DFT results

According to DFT-r2SCAN, rhombohedral MgScS₂ in #166 has a least plasma energy over polarisations of 2.68 eV, a share of sunlight that a flat surface absorbs of 62 %, a plasmonic quality −ε1/ε2 at 633 nm of 0.00, a reflectance at 633 nm of 16 %, a transmittance of daylight through a film 10 nm thick of 88 % and a contrast of the reflectance between polarisations at 633 nm of 4 points.
According to isotropic Eliashberg theory in PBEsol, tetragonal SrPd₂Al₂ in #139 has a superconducting temperature by isotropic Eliashberg theory of 0.5 K.
At the DFT-r2SCAN level, hexagonal SrRh₃Ga₂ in #191 shows a density of 8.40 g/cm³, an energy above competing phases of -32 meV/atom, a cohesive energy of 4.67 eV/atom and a states at Fermi level of 0.44 per eV per atom.
At the DFT-r2SCAN level, tetragonal CoTaO₄ in #109 shows a density of 8.22 g/cm³, an energy above competing phases of 65 meV/atom and a cohesive energy of 6.30 eV/atom.
According to DFT-r2SCAN, tetragonal LiNiAl₅ in #123 has a net magnetic moment of 0.00 μB per atom.
At the DFT-r2SCAN level, rhombohedral ordered Rb₀.₅Na₀.₅F in #166 shows a least direct gap in r2SCAN, from whose bands the model starts of 6.69 eV.
At the r²SCAN+rVV10 level, tetragonal CsHgO in #139 shows a net magnetic moment of 0.00 μB per atom.
At the DFT-r2SCAN level, rhombohedral La₃GaN in #167 shows a phonon-limited resistivity at 300 K along the best direction in r2SCAN of 62.68 μΩ cm, a ratio of the highest to the lowest resistivity by direction in r2SCAN of 1.08, a phonon-limited resistivity at 77 K by Ziman's formula in r2SCAN of 12.86 μΩ cm, a rise of the phonon-limited resistivity with temperature at 300 K in r2SCAN of 0.354 % per K, a Drude lifetime of the electrons at 300 K in r2SCAN of 7.6 fs and a plasma energy in r2SCAN of 3.17 eV.
According to DFT-PBEsol, orthorhombic LaBi₃O₄S₂ in #38 has a volume of 17.7 Å³ per atom.
At the PBEsol, from the optical spectrum level, hexagonal LiZnGa in #187 (wavelength: 300, thickness: 10) shows a plasma energy of the free electrons of 6.93 eV.
At the a calculation of effective masses (r²SCAN on HSE06's structure, without spin-orbit coupling) level, rhombohedral TlAlO₂ in #155 shows a hole mass in the lightest direction of 1.09 mₑ, a hole mass in the heaviest direction of 1.65 mₑ, a holes' distance to the next band at their edge of 0.94 eV, an electrons' least distance to the next band, among the states near their edge of 1.27 eV and a holes' least distance to the next band, among the states near their edge of 0.78 eV.
According to perturbation theory (r²SCAN), CsLuCdTe3 in Cmcm (temperature: 300, bands: hse06, carriers: electrons, doping: 19) has an electronic permittivity, as AMSET was given it of 6.1.
At the DFT-HSE06 level, monoclinic Zn₂P₂Se₆ in #12 shows a calculated least direct gap of 2.56 eV.
At the r²SCAN+rVV10 level, PbRu(CN)4 in P21 shows a static dielectric constant of 7.6.
At the DFT-r2SCAN level, monoclinic TaO(AsO₄) in #14 shows a volume of 15.0 Å³ per atom.
According to DFT-r2SCAN, rhombohedral LiNiSb in #166 has a formation energy of -0.27 eV per atom.